First-principles data

Formula  Symmetry  Method  Result
Sc2Mn5AlB2  P4/mbm, No. 127  r2SCAN  PDOS(E_F) of scandium 3d orbitals per eV per atom of Sc 0.49; PDOS(E_F) of manganese 3d orbitals per eV per atom of Mn 0.69; PDOS(E_F) of aluminum 3p orbitals per eV per atom of Al 0.16; PDOS(E_F) of boron 2p orbitals per eV per atom of B 0.11
SrMg2In4Al  R-3m, No. 166  r2SCAN  absorptive part of the interband relative permittivity at 3 eV 11; absorptive part of the interband relative permittivity at 5 eV 1.9
Mn3NbO8  Cc, No. 9  r2SCAN+U  splitting between the top valence band and the next same-spin band 0.03 eV
Ni2ZrSnO6  R3, No. 146  r2SCAN+U shifted to the HSE06 gap  ordinary index n_o at 589 nm (E ⊥ c) 2.10; c-axis refractive index at 589 nm 2.07